Calculated properties

LDA predicts that KLi2IrH6 (P-3m1) has a lowest optical phonon at the zone centre (negative if imaginary) of -329.5 cm⁻¹. LDA gives CdAl₂O₄ (cadmium aluminate) (No. 11) an electron effective mass of 0.36 electron masses. HSE06+D3 predicts that HgGaCl4 (P-1) (-2.4% uniaxial strain along [100]) has a computed smallest direct gap of 4.126 eV, an energy relative to the unstrained cell of 1.302 meV/atom and a uniaxial stress, positive in tension of -0.333 GPa. PBEsol predicts that B₂Ga₄P₅Sb (No. 156) has a volume of 18 Å³ per atom. r²SCAN gives Cd₃V (No. 221) (uniaxial strain ε = -1.5% along [110]) (remark: not the ground state) a density of states within about 0.2 eV of the Fermi level of 0.637 states/eV per atom, a mean Fermi velocity of 4.872 10⁵ m/s, a spin polarisation near the Fermi level of 23.96 %, a largest spin moment on one atom of 2.705 μB, an energy relative to the unstrained cell of 0.789 meV/atom and a uniaxial stress, positive in tension of -1.125 GPa. PBEsol+DMFT predicts that MnSnSr (No. 129) (external pressure of 0.5 GPa) has a largest lasting moment of a d shell in the paramagnet of 4.691 μB and a largest instantaneous moment of a d shell of 4.728 μB. PBEsol predicts that Fe₄ReTi (No. 216) (in the TiMnFe₄ lattice) has a density of states within about 0.2 eV of the Fermi level of 1.490 states/eV per atom, a spin polarisation near the Fermi level of 7.56 % and a largest spin moment on one atom of 1.202 μB. r²SCAN-L gives Rb5AgO2Te (P4/mmm) a formation energy of -1.1 eV per atom. HSE06 gives ordered RbMg₀.₅Hg₀.₅F₃ (No. 225) a computed smallest direct gap of 4.943 eV. LDA predicts that OSeZn₂ (No. 129) has a volume of 14 Å³ per atom. MACE-MPA-0 (machine-learned potential) predicts that Fe2Co (P-3m1) (+1.2% biaxial strain in the (0001) plane) has a volume of 12 Å³ per atom. EV93 predicts that ordered Cu₂GeTe₀.₅S₀.₅Se₂ (No. 8) ((010) biaxial strain, ε∥ = -3%, ε⊥ = 0) has a computed smallest direct gap of 0.371 eV.